According to PBEsol on HSE06 geometries, Al on N's site in wurtzite AlN in P63mc (charge 0, spin 1, about C3v symmetry, nucleus: Al with 4 N at 1.87 to 1.90 Å, 4.88 Å from the atom with the most spin, mean of 6 alike) has an e²qQ/h of ²⁷Al of 2.63 MHz and a net unpaired spin inside the atomic Voronoi polyhedron of 0.008 electrons. According to a collision-limit estimate on ωB97M(2)//PBE0-D3(BJ), the gas-phase reaction PH2(NH2) → PH2 + NH2 (remark: not checked against measurements) has a log10 of the upper limit to the high-pressure-limit rate constant (s⁻¹) at 200 °C of -18.0, a log10 of the upper limit to the high-pressure-limit rate constant (s⁻¹) at 300 °C of -11.8 and a log10 of the upper limit to the high-pressure-limit rate constant (s⁻¹) at 400 °C of -7.4. At the LAK level, a V_O in an a-HfO$_{2}$ stack with W(110) electrodes on both sides and 6.2 excess O/nm² (site in the amorphous HfO$_{2}$ film with 4 Hf bonds, 5.6 Å from the electrode's outermost plane at interface 2, 8.8×10¹³ cm⁻²) (remark: one site in one model; only metastable here) shows a charge state of the defect when the electrode sets the Fermi level of 0.00 e and a defect-induced gain in Bader electrons of the electrode of 0.07. According to r2SCAN+rVV10, the reaction O-SiHMe2* + H → O-SiMe2* + H2 (hydrogen abstraction by a radical; following O-H* + SiH2Me2 → O-SiHMe2* + H2; the grafted Si is bonded to one O of the surface) on SiO$_{2}$(101) (α-cristobalite, 4.9 single silanols/nm²) (cell area 1.63 nm²) (remark: not checked against measurements) has an E$_{rxn}$ (non-interacting reactants to non-interacting products) of -0.53 eV, a reaction energy from isolated reactants to adsorbed products (before desorption) of -0.57 eV and an E$_{des}$ of the gas-phase product of 0.04 eV. At the DD-RSH-CAM level, the Ti interstitial in monoclinic hafnium oxide in P2$_{1}$/c, no. 14 (remark: a lower state may be missing; this method missed its lab check on levels) shows a ZPL (e⁻ capture at q = +4) of 4.04 eV, a Franck–Condon shift for electron capture at charge +4 of 1.40 eV, a ⟨ħω⟩ (e⁻ capture, initial q = +4) of 73 meV, a Huang–Rhys factor (lower bound) for electron capture in the +4 charge state of 19.1, a classical electron capture barrier for charge state +4 of 1.24 eV and an E$_{em}$ (radiative e⁻ capture, initial charge +4) of 2.64 eV. According to RPBE + Boltzmann transport, Ca$_{2}$MgPt$_{2}$ in Immm, no. 71 (remark: the same calculation in r2SCAN missed its lab check) has an electrical resistivity due to phonon scattering at 295 K, current along a of 8.20 uOhm cm, a phonon-limited electrical resistivity along b at 295 K of 7.85 uOhm cm, a phonon-limited electrical resistivity along c at 295 K of 12.1 uOhm cm and a direction-averaged phonon-limited resistivity at 295 K of 9.03 uOhm cm. According to TASK, oxygen vacancy near the Al$_{2}$O$_{3}$/GaN(0001) interface (a-Al$_{2}$O$_{3}$/GaN(0001) Ga-face, interface 1, 3.1 Å into the a-Al$_{2}$O$_{3}$, site bonded to 3 Al) (remark: one site in one model; a metastable level in HSE06; not converged with the cell's size; a lower structure may be missing; the same calculation in HSE06 missed its lab check) has a thermodynamic charge transition level ε(+2/+1) referenced to the GaN valence band maximum of 2.83 eV. At the rev-vdW-DF2 level, CH$_{4}$ adspecies on the Al termination of Al$_{3}$Ta(110) shows a ΔZPVE on adsorption of 0.02 eV, a net charge of the adsorbed species by Bader analysis of -0.04 e, an adsorption-induced work function change at a coverage of one adsorbate per 1.4 nm² of -0.02 eV and a highest unscaled harmonic adsorbate frequency ω$_{max}$ of 3053 cm-1. At the transition-state theory on r2SCAN+rVV10 level, one N2 molecule in amorphous phase of Al$_{2}$SiO$_{5}$ (at the bottleneck of one simulation cell, within a ring of 3 Al, 3 Si and 6 O, centered 1.95 Å from the nearest atom of the unperturbed glass, shortest contact N···O 2.25 Å) (remark: not checked against measurements; a learned potential made the glass; bonds of the glass change; the top is approximate, as no saddle converged; uncertain by an order of magnitude or more; a real film may be far more permeable) shows a decadic logarithm of the gas permeability coefficient in mol·m⁻¹·s⁻¹·Pa⁻¹ for that cell at infinite dilution and 25 °C of -65.9, a decadic logarithm of the gas permeability coefficient in mol·m⁻¹·s⁻¹·Pa⁻¹ for that cell at infinite dilution and 200 °C of -47.4, a decadic logarithm of the gas permeability coefficient in mol·m⁻¹·s⁻¹·Pa⁻¹ for that cell at infinite dilution and 400 °C of -37.9 and a decadic logarithm of the gas permeability coefficient in mol·m⁻¹·s⁻¹·Pa⁻¹ for that cell at infinite dilution and 900 °C of -28.3. At the r2SCAN-D4//ωB97X-D3(BJ) level, the dissociative attachment process e + SbCl$_{2}$(NCO) → Cl + SbCl(NCO)⁻ in the gas phase (remark: not checked against measurements) shows a thermochemical threshold E$_{th}$(0 K) of 1.59 eV. According to LC-ωPBE-D3(BJ)/SMD//B3LYP-D4, the aqueous cleavage of the Sn-O bond of Sn(OH)2F-OSn(OH)3 (a cluster model of SnO2) by HF with H3O⁺ (3 further explicit waters, etchant at 1 mol/L, its parts already together, a path on which the metal first binds the new group) (remark: this method missed its lab check; the metal has fewer neighbors than in many solids, so may react far more easily than its film; the metal may hold too few waters; ωB97M-V's barriers on metals are below measured ones; forms with a further bridge, which can be much lower, were left out) has an effective activation Gibbs energy at 25 °C (maximum rise above the lowest preceding minimum, reactants included) of 65.6 kJ/mol and a log10 of the Eyring rate constant per bond (s⁻¹) at 25 °C and 1 M preassociated etchant of 1.3. At the r²SCAN level, layered hexagonal AlN alloyed with Ca and Zr (25% and 25% of the cation sublattice, respectively), flat layers imposed (cell and ions relaxed to zero stress, single Al$_{24}$Ca$_{12}$Zr$_{12}$N$_{48}$ SQS cell) (remark: not checked against measurements) shows a lattice parameter a of 3.589 Å and a lattice parameter c of 4.532 Å. At the r²SCAN level, an O atom (bonded to 2 Ga and 1 Zn; 2.74 Å from the defect) at interstitial H (charge -1; as a hydroxyl; nearest metals Zn at 2.5 Å, In at 2.8 Å, Ga at 2.9 Å, In at 2.9 Å and Ga at 3.5 Å) in low-density non-crystalline InGaZnO$_{4}$ (mass density 4.75 g/cm³) (remark: such values missed their lab check; a learned potential made the glass; it may ionize in a larger cell; metals trap two of the electrons, and in HSE06 such forms are almost never as stable as charge +1; includes a lasting rearrangement of the glass) shows an oxygen-17 quadrupolar coupling C_Q of 5.41 MHz and a quadrupole asymmetry parameter η of 0.44. According to r²SCAN, an O atom (bonded to 2 In and 2 Zn; 3.26 Å from the defect) at an O vacancy (charge +2; the missing O was bonded to 1 In and 3 Zn; nearest metals Zn at 2.0 Å, Zn at 2.3 Å, In at 2.6 Å, Zn at 2.7 Å and Zn at 3.3 Å) in amorphous InZnO_x (In/Zn = 1/3) (remark: not checked against measurements; a learned potential made the glass; without the cell's charged background, about 0.2 eV higher per unit of positive charge; with the core hole its sign may differ) has an initial-state ΔBE(O 1s) vs. the O mean in the defect-free film of 0.08 eV and an initial-state O 1s core-level shift (CLS) from the same atom's binding energy in the pristine structure of 0.00 eV. At the transition-state theory on rev-vdW-DF2//r2SCAN+rVV10 level, the reaction N-H* + HfCp(NMe2)3 → N-Hf(C5H5)(NMe2)2* + HNMe2 (HfCp(NMe2)3 = (cyclopentadienyl)tris(dimethylamido)hafnium) at a full inhibitor layer of acetic acid (bound by AcOH + NH2* → C2H3O2* + NH3; 4.3 per nm²) on amorphous Si$_{3}$N$_{4}$, surface groups: 4.3 NH$_{2}$/nm² + 4.3 NH/nm² (1.16 nm² surface unit cell, gas-phase pressure of 10 Pa) (remark: not checked against measurements; from a constrained structure, not a true saddle; its edge-sharing tetrahedra may be unusually reactive; one patch of a glass that a learned potential made; the slab has a lower form; with estimated vibrations) shows an activation energy for reaction out of the adsorbed state from the Arrhenius equation at 250 °C of 2.13 eV, a log10[k(250 °C)/s⁻¹] for the adsorbed precursor state reacting of -9.5 and a log10 of the reactive sticking coefficient at 250 °C of -25.2. According to r2SCAN-D4/SMD//B3LYP-D4, the aqueous cleavage of the Si-N bond of Si(SiH3)(NH2)2-NHSiH3 (a cluster model of silicon-rich nitride) by HF with H3O⁺ (1 M pre-complexed etchant, +3 explicit H2O, associative route) (remark: this method missed its lab check; probably overstates the barrier, as another protonated group would leave first; ωB97M-V's Si-N barriers are far below those from measured etch rates) has an effective activation Gibbs energy at 25 °C (maximum rise above the lowest preceding minimum, reactants included) of 32.2 kJ/mol and a log10 of the Eyring rate constant per bond (s⁻¹) at 25 °C and 1 M preassociated etchant of 7.1. At the RPBE//rev-vdW-DF2 level, CHC/Pt(111) (supercell area of 1.29 nm²) (remark: the surface itself rearranges) shows a mean formation energy per adsorbate at 3.1 per nm², against CH$_{4}$(g) and H$_{2}$(g) of 3.70 eV, a mean formation energy per adsorbate at 4.7 per nm², against CH$_{4}$(g) and H$_{2}$(g) of 3.74 eV, a mean formation energy per adsorbate at 5.4 per nm², against CH$_{4}$(g) and H$_{2}$(g) of 3.80 eV and a mean formation energy per adsorbate at 6.2 per nm², against CH$_{4}$(g) and H$_{2}$(g) of 4.01 eV. At the ωB97M-V//PBE0-D3(BJ) level, the gas-phase reaction Ta(OtBu)5 → Ta(OtBu)4 + OtBu (remark: not checked against measurements) shows a bond dissociation enthalpy (BDE) at 298 K of 419.7 kJ/mol, a reaction free energy at 298 K and 1 bar of 348 kJ/mol, a reaction free energy at 500 K and 1 bar of 298 kJ/mol and a reaction free energy at 700 K and 1 bar of 249 kJ/mol. According to ωB97M-V/SMD//B3LYP-D4, the second transition state in the aqueous cleavage of the Si-H bond of Si(OSiH3)3-H (a cluster model of silicon's native oxide) by water (3 further explicit waters, in pure water, associative path; at this point: Si-H breaks and H transfer) has a Si–H(leaving group) Wiberg bond index of 0.34, an IAO charge on the central Si atom of 1.79 e and a partial charge on the leaving hydrogen from intrinsic atomic orbital analysis of -0.27 e. According to rev-vdW-DF2, the Cl-transfer step from adsorbed MoCl$_{2}$ to the Mo(111) surface, MoCl$_{2}$* → MoCl* + Cl* (remark: this method missed its lab check) has an E$_{a}$ from the adsorbed reactant of 0.23 eV. According to scalar-relativistic r2SCAN, a pair of neutral Be and Sc atoms in vacuum (lowest unrestricted SCF solution located) has a N↑ − N↓ at 0.07 Å separation of 5, a N↑ − N↓ at 0.1 Å separation of 5, a N↑ − N↓ at 0.125 Å separation of 1, a N↑ − N↓ at 0.15 Å separation of 1, a N↑ − N↓ at 0.2 Å separation of 1 and a N↑ − N↓ at 0.25 Å separation of 1. According to PBE0-D3(BJ), gaseous BH2(vinyl) has a total dipole moment of 1.33 D, a HOMO energy, E$_{HOMO}$ of -8.51 eV, a theoretical E$_{gap}$ (HOMO-LUMO) of 6.41 eV, a zero point energy of 164.7 kJ/mol, a standard molar entropy at 298 K of 265 J/(mol K) and a harmonic wavenumber of the most intense infrared absorption of 2653 cm-1. According to r2SCAN ΔSCF on r2SCAN+rVV10 geometries, a Ga atom (bonded to 2 C, and to 2 Ru and Al of the surface) of intact adsorbed GaEt3 on bare RuAl(110) (coverage 1.00 per nm²) (remark: not checked against measurements; partly dissociated, with a bond stretched by over 18%; at best metastable, as a reacted form is lower) has a core-level Ga 2p3/2 binding-energy shift (relative to Ga bonded to 3 C in gaseous GaEt3, after adding the adsorbate-free surface's work function) of -1.87 eV, an initial-state part of the Ga 2p3/2 shift (relative to Ga bonded to 3 C in gaseous GaEt3, after adding the adsorbate-free surface's work function) of 0.81 eV and a final-state (screening) part of the Ga 2p3/2 shift (relative to Ga bonded to 3 C in gaseous GaEt3, after adding the adsorbate-free surface's work function) of -2.68 eV. At the RPBE level, breithauptite (nickel antimonide) in P6$_{3}$/mmc, no. 194 (remark: not checked against measurements) shows a combined area of the spin-up and spin-down Fermi surfaces of 31.4 Å⁻², a ⟨v$_{F}$⟩ of 7.30 ×10⁵ m/s and an electronic density of states at the Fermi energy, N(E$_{F}$) of 0.575 states/(eV atom).